| Compound | Space group | System | Method | Result |
|---|---|---|---|---|
| Al$_{5}$InAs$_{3}$P$_{3}$ | No. 156 | ε$_{biax}$ = -3% in the (0001) plane, all other strains zero | hybrid DFT (HSE06) | mean distance to the closest neighbouring atom 2.375 Å; shortest P nearest-neighbour distance 2.343 Å; maximum first-shell P–neighbour separation r$_{max}$ 2.361 Å |
| K2YO6I | Fm-3m | +3% biaxial strain in the (001) plane, other dimensions held | hybrid DFT (HSE06) | mean distance to the closest neighbouring atom 2.136 Å; shortest Y nearest-neighbour distance 2.226 Å; maximum first-shell Y–neighbour separation r$_{max}$ 2.336 Å |
| Cu$_{4}$PdY | No. 160 | in the unit cell of YPdAu$_{4}$ | DFT (r2SCAN) | mean distance to the closest neighbouring atom 2.760 Å; mean first-shell distance at the Cu site 2.970 Å |
| Bi2Te3-type indium sesquitelluride | - | under uniaxial strain of +2.4% in the [0001] direction, other dimensions fixed | r²SCAN+D3(BJ) | mean distance to the closest neighbouring atom 2.934 Å; shortest In nearest-neighbour distance 2.877 Å; maximum first-shell In–neighbour separation r$_{max}$ 3.159 Å |
| Cu$_{2}$Nb | No. 139 | in the unit cell of NbNi$_{2}$ | DFT (r2SCAN) | mean distance to the closest neighbouring atom 2.517 Å; ⟨d⟩ from the Cu site to its 10 NNs 2.583 Å |
| InAgTiZr | No. 99 | in the unit cell of ZrTiCuIn | DFT (PBEsol) | mean distance to the closest neighbouring atom 2.808 Å; ⟨d⟩ from the Ag site to its 12 NNs 2.886 Å |
| CaGeS$_{2}$ | No. 6 | in the unit cell of CaGeSe$_{2}$ | DFT (PBEsol) | mean distance to the closest neighbouring atom 2.580 Å; ⟨d⟩ from the S site to its 6 NNs 2.904 Å |
| Ti₄AsInN₂ | P-6m2 | on the lattice of Ti4AuInN2 | DFT (r2SCAN) | mean distance to the closest neighbouring atom 2.290 Å; ⟨d⟩ from the As site to its 12 NNs 2.847 Å |